DFT results

1. Pd3TeS3Se2 (Cm, no. 8): r²SCAN+D3(BJ) mean distance from the Pd site to its 6 nearest neighbours 2.496 Å